{"formula": "a-TiO2 (4.1 OH/nm²)", "case": "reaction Ru(tmm)(CO)3 → Ru(tmm)(CO)2* + CO (Ru(tmm)(CO)3 = tricarbonyl(trimethylenemethane)ruthenium) at a full inhibitor layer of trimethoxy(propyl)silane (bound by Si(nPr)(OMe)3 + H* → SiC5H13O2* + CH4O; 2.0 per nm²), less one molecule per cell,, surface cell area 1.46 nm²", "xc": "optB88-vdW//r2SCAN+rVV10", "remark": "not checked against measurements; one patch of a glass that a learned potential made", "reaction energy from the separated reactants to the adsorbed products [eV]": 0.61, "reaction energy from the separated reactants to the separated products [eV]": 0.93}
{"formula": "amorphous Al2O3 with 7.2 OH per nm²", "case": "reaction CH3O3S* + H2 → MeSO3H + H* at a full inhibitor layer of methanesulfonic acid (bound by MeSO3H + OH* → CH3SO3* + H2O; 3.6 per nm²), 1.11 nm² cell", "xc": "HSE06-D3(BJ)//r2SCAN+rVV10", "remark": "r2SCAN+rVV10 missed its lab check on layers' densities and losses; one patch of a glass that a learned potential made; the reference surface relaxed to a lower form; the slab has a lower form", "reaction energy from the separated reactants to the adsorbed products [eV]": 1.41, "reaction energy from the separated reactants to the separated products [eV]": 2.75, "E_des of the gaseous product [eV]": 1.33}
{"formula": "β-Si3N4(0001) with 6.0 OH and 6.0 NH per nm²", "case": "reaction O-H* + HfCp(OMe)3 → O-Hf(OMe)3* + CpH (HfCp(OMe)3 = (cyclopentadienyl)trimethoxohafnium), 1.50 nm² cell", "xc": "ωB97M-V//r2SCAN+rVV10", "remark": "not checked against measurements; the slab has a lower form", "reaction energy from the separated reactants to the adsorbed products [eV]": -0.96, "reaction energy from the separated reactants to the separated products [eV]": -0.48, "overall reaction energy, separated reactants to separated products (annealed surface) [eV]": -0.62, "E_des of the gaseous product [eV]": 0.48}
{"formula": "reaction Ir(CH2CHCHCH2)* + O* → Ir* + CH2CHCHCH2O* on Ir(211)", "xc": "optB88-vdW//rev-vdW-DF2", "remark": "this method puts whole depositions too far uphill", "ΔE of reaction with adsorbates at infinite separation [eV]": 0.74}
{"formula": "the reaction AlF* + H* → Al* + HF* on Rh(211)", "xc": "r2SCAN+rVV10//rev-vdW-DF2", "remark": "this method puts whole depositions too far uphill; the slab's lower magnetic state isn't used", "ΔE of reaction with adsorbates at infinite separation [eV]": 2.04}
{"formula": "a-SiO2 (4.1 OH/nm²)", "case": "reaction MoF6 → MoF5* + F* at a full inhibitor layer of bis(dimethylamino)dimethylsilane (bound by SiMe2(NMe2)2 + H* → SiC4H12N* + C2H7N; 2.1 per nm²), less one molecule per cell,, surface cell area 1.45 nm²", "xc": "HSE06-D3(BJ)//r2SCAN+rVV10", "remark": "not checked against measurements; a product has no bond to the surface, and might desorb; one patch of a glass that a learned potential made; the reference layer relaxed to a lower form; the slab has a lower form", "reaction energy from the separated reactants to the adsorbed products [eV]": -0.94}
{"formula": "the reaction CH3NCCH2* + O* → CH2CNCH2* + OH* on Cu(111)", "xc": "r2SCAN+rVV10//rev-vdW-DF2", "remark": "not checked against measurements", "ΔE of reaction with adsorbates at infinite separation [eV]": -0.21}
{"formula": "Si0.5Ge0.5(100) 2×1 with a single Cl bonded to each dimer atom", "case": "etch step (*Si)GeCl3 + *Si-Cl → *Si-*Si + GeCl4(g), where the two that stay were already bonded before the step (GeCl4 leaving, with a neighbour's Cl; once the site has reacted with 2 Cl2), four-coordinate germanium site, initial bond distances 2.17, 2.17 and 2.17 Å to chlorine and 2.52 Å to silicon, 1.22 nm² cell", "xc": "HSE06-D3(BJ)//r2SCAN+rVV10 with a ωB97M-V cluster correction", "remark": "not checked against measurements; includes the strain of a crowded layer; one random arrangement of the alloy", "E_rxn to the adsorbed product state [eV]": 0.03}
{"formula": "reaction SiICH2CHCH2* → CH2CHCH2* + SiI* on Ni-terminated δ-Ni2Si(100) (axes b < a < c)", "xc": "r2SCAN+rVV10//rev-vdW-DF2", "remark": "not checked against measurements; a bond is so stretched that an adsorbate may be little more than its pieces", "ΔE of reaction with adsorbates at infinite separation [eV]": 0.13}
{"formula": "reaction Hacac* → acac* + H* on Al/Co-terminated CoAl(110)", "case": "Hacac: acetylacetone (enol), acac: acetylacetonate", "xc": "rev-vdW-DF2", "remark": "not checked against measurements", "ΔE of reaction with adsorbates at infinite separation [eV]": -1.02}
{"formula": "dissociation of adsorbed NbF2 into NbF* and F* on Si-terminated NbSi2(10-12)", "xc": "r2SCAN+rVV10//rev-vdW-DF2", "remark": "this method puts whole depositions too far uphill; the surface itself rearranges", "ΔE of reaction with adsorbates at infinite separation [eV]": -0.28}
{"formula": "SiHBr2_ads → SiHBr_ads + Br_ads on silicon-terminated tetragonal MoSi2(112)", "xc": "rev-vdW-DF2", "remark": "not checked against measurements", "ΔE of reaction with adsorbates at infinite separation [eV]": -0.43}